- Ca₂Fe₂N₃ (C2/m): r2SCAN density of states N(E) averaged over approximately EF ± 0.2 eV 0.627 states/eV per atom
- VSn₃S₇Se (P3m1): sX-LDA magnetic moment per atom 0.08 μB/atom
- Ag₂AlGaSe₄ (I-4), (001) in-plane biaxial strain of -1.6%: HSE06@PBE calculated Eg^dir 1.804 eV
- Co₄FePtNi₁₂ (P-1), -2% strain applied along the [100] axis: PBEsol+DMFT largest paramagnetic-state d-shell local moment at long times 2.412 μB, maximum short-time (τ = 0) d-shell moment 2.686 μB
- LiTiRhSn (F-43m), on the lattice of LiZrRhSn: PBEsol isotropic shear modulus μ (Hill approximation) 49.57 GPa, isotropic Young's modulus in the Voigt–Reuss–Hill (VRH) scheme 126.4 GPa, C11 137.0 GPa, C12 71.70 GPa, C44 65.61 GPa
- SrSnO₃ (Imma), (100) in-plane biaxial strain of -2%: PBEsol onset energy of strong light absorption (abs. coeff. 10/μm) 3.479 eV, spectral reflectance at 589 nm 14.04 %, n at 589 nm 2.198, k at 589 nm 0.000, n at 193 nm 2.607, k at 193 nm 0.644
- Na₂PtC₆N₆ (P-31m), (0001) in-plane biaxial strain of +1.5%: HSE06 calculated Eg^dir 7.273 eV, energy relative to the unstrained structure 0.309 meV atom⁻¹, average in-plane stress (σxx + σyy)/2 (tensile > 0) 0.312 GPa
- As2Se3 (C2/m): PBE0 calculated Eg^dir 1.621 eV [observed: As2Se3 (phase not stated): smallest direct gap = 2.0 eV (single crystal, 300 K, optical absorption)]
- NaFeF₆ (R-3): r2SCAN mean atomic volume 11.7 Å^3/atom
- InAlAs₂ (P3m1): SCAN hole eff. mass (directional harmonic avg.) 0.170 m_e
- TiRhAuSn (F-43m): PET-MAD-S 1.6 (machine-learned potential) lowest zone-center optical phonon frequency (negative if imaginary) 40.03 cm^-1
- CdHgSe₂ (P4/mmm), with the lattice vectors of CdHgS₂: HSE06 density of states N(E) averaged over approximately EF ± 0.2 eV 0.184 states/eV per atom, Fermi-surface average of vF 7.921 10⁵ m/s
- MgTa₂S₄ (Imm2), external pressure of 12 GPa: HSE06 calculated Eg^dir 0.914 eV
- RuIr6Ag3 (P3m1): PBEsol density of states N(E) averaged over approximately EF ± 0.2 eV 0.842 states/eV per atom
- Ni₇AuIn₄ (P-6m2): r2SCAN crystallographic density Dx 10.18 g/cm³, mean NN distance 2.531 Å, length of lattice vector a 4.353 Å, cell length c 10.61 Å, avg. NN distance at the Au site (11 neighbors) 2.771 Å
- CdHg₄Te₅ (I-4): revTPSS formation energy per atom -0.15 eV atom⁻¹